compound  symmetry  functional  volume [A^3/atom]
orthorhombic Cd4 Mg1 Se1 Te4  No. 44  DFT (r2SCAN)  33